GaAlIn2Pd12 (No. 139) (at the lattice parameters of Ni12In2AlGa) was studied in PBEsol, where its DOS within ~0.4 eV of E_F equals 0.590 states/eV per atom.